Tl₂WOS₃ in Pnma, orthorhombic; HSE06+D3; magnetic moment: 0.00 μB per atom
Rb₂LiNbTe₄ in Fddd, orthorhombic; r²SCAN+rVV10; magnetic moment: 0.00 μB per atom
BaAu₅ in P6/mmm, hexagonal; r2SCAN; shear modulus: 18 GPa; Young's modulus: 52 GPa
CdAl in P6₃/mmc, hexagonal; r2SCAN; bulk modulus: 60 GPa
Sc₃Cu₂ZnN in Fd3̄m, cubic; r2SCAN; theoretical band gap: 0.00 eV
K9Sb3H5F in P4mm; the study of doping limits (r²SCAN+rVV10, against HSE06's band edges); p-type doping limit above the valence-band top: 0.11 eV; n-type doping limit below the conduction-band bottom: 0.72 eV; lower doping limit: 0.11 eV
Rb₂NaCa₄CuI₁₂ in C2/m, monoclinic; r2SCAN; theoretical band gap: 2.84 eV
Tm₂BeO₄ in Pnma, orthorhombic; HSE06 (remark: 4f levels left out); theoretical band gap: 5.81 eV
CdTeI₆ in R3̄, rhombohedral; HSE06; theoretical band gap: 1.84 eV
Mn₅FeCr₆N₁₂ in Cmmm, orthorhombic; r2SCAN; largest atomic moment: 3.41 μB; magnetisation: 0.00 T; size of the spin polarisation at Fermi level: 0.00 %; lead of parallel spins over the best other order: -114 meV per magnetic atom
barium bismuthate in R3̄, rhombohedral; r2SCAN; density: 7.24 g/cm³; energy above competing phases: 120 meV/atom; cohesive energy: 4.44 eV/atom; vs expt.: BaBiO3 (orthorhombic): density = 7.88 g/cm³
Ca₂₄Sn₃XeO₃₂(110) in P4/mmm, tetragonal; r2SCAN; surface energy: 1.38 J/m²
LiAuO₂ in P4₂/mmc, tetragonal; r2SCAN; magnetic moment: 0.00 μB per atom
La₅Al₃Ti₃O₁₈ in P3, trigonal; HSE06; formation energy: -3.40 eV per atom
Ba₂V₂Te₂O₁₁ in P2₁/m, monoclinic; r2SCAN; bulk modulus: 46 GPa
Tl₃Sb₃O₁₁ in R3̄, rhombohedral; r2SCAN; volume: 13.1 Å³ per atom